Computed values

## V3C2 in Cmcm, (010) surface, 18.6 Å film
r²SCAN+rVV10 results
surface energy σ: 4.30 J/m^2

## YAuCuSi2 in I-4m2, (100) facet, 6.1 Å thick
PET-OMAD-S (machine-learned potential) results
surface energy σ: 1.45 J/m^2

## Ta5NbW6 in Immm, (001) surface, 20.4 Å film
r2SCAN meta-GGA results
surface energy σ: 3.11 J/m^2

## CaTi2Ga4 in I4/mmm, (100) facet, 3.4 Å thick
DFT (PBEsol) results
surface energy σ: 1.62 J/m^2